Calculated properties

Ag in Fm-3m; optB86b-vdW; electronic DOS in a window of about ±0.2 eV centered on the Fermi energy: 0.267 states/eV per atom; average band velocity magnitude at EF: 14.16 10⁵ m/s; G_VRH: 32.09 GPa; Hill Young's modulus EH: 87.56 GPa; elastic stiffness c11: 130.0 GPa; elastic stiffness c12: 96.19 GPa; vs lab value: shear modulus 28 GPa (fcc), Young's modulus 80 GPa (bulk), C11 124 GPa (fcc, 298 K), C12 93 GPa (single crystal, 300 K)
B2 C1 Si1 Zn1 in Pmn2_1, orthorhombic; r2SCAN meta-GGA; electronic DOS in a window of about ±0.2 eV centered on the Fermi energy: 0.095 states/eV per atom
C1 Hf1 N1 Zr1 in R3m, rhombohedral, fixed ZrTaCN cell; DFT-LDA; electronic DOS in a window of about ±0.2 eV centered on the Fermi energy: 0.222 states/eV per atom; average band velocity magnitude at EF: 8.975 10⁵ m/s
corundum-type Ti2O3 in R-3c, +2% biaxial strain in the (10-10) plane, other dimensions held; DFT (PBE) (remark: doubtful); electronic DOS in a window of about ±0.2 eV centered on the Fermi energy: 0.463 states/eV per atom
ZrCl3 in P63/mcm, -2% biaxial strain in the (11-20) plane; PBE+D3(BJ) (remark: doubtful); electronic DOS in a window of about ±0.2 eV centered on the Fermi energy: 0.371 states/eV per atom
cubic ZrN, (110) in-plane biaxial strain of +4.5%; DFT-LDA; electronic DOS in a window of about ±0.2 eV centered on the Fermi energy: 0.331 states/eV per atom; average band velocity magnitude at EF: 9.894 10⁵ m/s
Mo1 O1 S1 in P4/nmm, tetragonal; DFT-LDA; electronic DOS in a window of about ±0.2 eV centered on the Fermi energy: 0.572 states/eV per atom
Al1 Ir1 in P3m1, trigonal, (0001) in-plane biaxial strain of -2%; DFT (PBEsol); electronic DOS in a window of about ±0.2 eV centered on the Fermi energy: 0.571 states/eV per atom
tetragonal BaFe2As2 in I4/mmm, tetragonal, -0.8% uniaxial deformation along [001]; optB88-vdW; electronic DOS in a window of about ±0.2 eV centered on the Fermi energy: 0.592 states/eV per atom
TaNbN2 in P-6m2, +1.2% biaxial strain in the (10-10) plane; revTPSS; electronic DOS in a window of about ±0.2 eV centered on the Fermi energy: 0.180 states/eV per atom; average band velocity magnitude at EF: 4.345 10⁵ m/s
ThZn4C4 in I4/m; r2SCAN meta-GGA; electronic DOS in a window of about ±0.2 eV centered on the Fermi energy: 0.743 states/eV per atom
TiIn3O6 in R3, +3.6% uniaxial strain along [11-20]; DFT (PBEsol); electronic DOS in a window of about ±0.2 eV centered on the Fermi energy: 0.318 states/eV per atom; spin polarisation in the vicinity of the Fermi level: 30.57 %; maximum local spin moment: 0.194 μ_B; ΔE vs. the undeformed cell: 8.222 meV atom⁻¹; uniaxial tensile stress (negative in compression): 6.070 GPa
As1 B1 Ga1 Sb1 in R3m, rhombohedral; rev-vdW-DF2; electronic DOS in a window of about ±0.2 eV centered on the Fermi energy: 0.371 states/eV per atom; average band velocity magnitude at EF: 8.629 10⁵ m/s
N4 Nb3 Ta1 in R-3m, rhombohedral, at a pressure of 2.5 GPa; r2SCAN meta-GGA; electronic DOS in a window of about ±0.2 eV centered on the Fermi energy: 0.435 states/eV per atom
Ag1 Cu1 in P4/mmm, tetragonal, -3% uniaxial deformation along [001]; r2SCAN meta-GGA; electronic DOS in a window of about ±0.2 eV centered on the Fermi energy: 0.282 states/eV per atom; average band velocity magnitude at EF: 10.71 10⁵ m/s
Nb1 O6 Pb2 Ti1 in P4/mmm, tetragonal, fixed Pb2TiVO6 cell; WC; electronic DOS in a window of about ±0.2 eV centered on the Fermi energy: 0.209 states/eV per atom
Bi2 Ga1 Tl1 in P4/mmm, tetragonal, fixed TlInBi2 cell; rSCAN (remark: doubtful: the k-mesh, or the interpolation on it, may be too coarse); electronic DOS in a window of about ±0.2 eV centered on the Fermi energy: 0.485 states/eV per atom; average band velocity magnitude at EF: 6.945 10⁵ m/s
Nb1 O4 Ti1 in Cmmm, orthorhombic; DFT (PBEsol); electronic DOS in a window of about ±0.2 eV centered on the Fermi energy: 0.568 states/eV per atom
Re1 S4 W1, sheet; DFT (PBE); electronic DOS in a window of about ±0.2 eV centered on the Fermi energy: 0.545 states/eV per atom
Ni1 Ru2 in Fm-3m, cubic; r2SCAN meta-GGA; electronic DOS in a window of about ±0.2 eV centered on the Fermi energy: 1.553 states/eV per atom; average band velocity magnitude at EF: 3.706 10⁵ m/s
Ag3 Au1 In4 in P3m1, trigonal; DFT (PBE); electronic DOS in a window of about ±0.2 eV centered on the Fermi energy: 0.316 states/eV per atom
La1 O6 Ru1 Ti2 in Cm, monoclinic; DFT (PBEsol); electronic DOS in a window of about ±0.2 eV centered on the Fermi energy: 0.238 states/eV per atom; spin polarisation in the vicinity of the Fermi level: -99.51 %; maximum local spin moment: 2.518 μ_B
RuFe2Ni in P4/mmm, +3% uniaxial strain along [001], other dimensions held; DFT (PBEsol); electronic DOS in a window of about ±0.2 eV centered on the Fermi energy: 1.521 states/eV per atom; average band velocity magnitude at EF: 1.975 10⁵ m/s; spin polarisation in the vicinity of the Fermi level: -18.43 %; maximum local spin moment: 2.396 μ_B; uniaxial tensile stress (negative in compression): 7.419 GPa
P1 Te3 Y4 in Pm-3m, cubic; DFT-LDA (remark: doubtful); electronic DOS in a window of about ±0.2 eV centered on the Fermi energy: 0.520 states/eV per atom
Mo1 Re1 S4 in P-6m2, hexagonal, at a pressure of 2 GPa; PBE+D3(BJ); electronic DOS in a window of about ±0.2 eV centered on the Fermi energy: 0.514 states/eV per atom
C1 Co2 Fe1 Sn1 in P4/mmm, tetragonal; DFT-LDA; electronic DOS in a window of about ±0.2 eV centered on the Fermi energy: 0.854 states/eV per atom; maximum local spin moment: 0.000 μ_B
Fe1 Te2 in P6_3/mmc, hexagonal; DFT-LDA; electronic DOS in a window of about ±0.2 eV centered on the Fermi energy: 0.760 states/eV per atom; spin polarisation in the vicinity of the Fermi level: -23.64 %; maximum local spin moment: 1.797 μ_B
N3 V1 Zr2 in P-6m2, hexagonal; DFT-LDA; electronic DOS in a window of about ±0.2 eV centered on the Fermi energy: 0.578 states/eV per atom
Nb1 S2, sheet, uniaxial ΔL/L0 = +1.5% along the in-plane direction orthogonal to a shortest lattice vector; DFT (PBE); electronic DOS in a window of about ±0.2 eV centered on the Fermi energy: 0.896 states/eV per atom; ΔE vs. the undeformed cell: 1.682 meV atom⁻¹; uniaxial stress (tension positive): 1.277 N/m
Ge2 Ni3 Pd1 Si2 in Pm, monoclinic, -2% uniaxial deformation along [100]; DFT (PBEsol); electronic DOS in a window of about ±0.2 eV centered on the Fermi energy: 0.307 states/eV per atom
Cu1 O2 Sn1, sheet, uniaxial Δa/a0 = +1.6%, with a the shortest lattice vector; MS2 (remark: doubtful); electronic DOS in a window of about ±0.2 eV centered on the Fermi energy: 0.216 states/eV per atom
C5 Hf2 Ta3 in I4/mmm, tetragonal; DFT (PBEsol); electronic DOS in a window of about ±0.2 eV centered on the Fermi energy: 0.281 states/eV per atom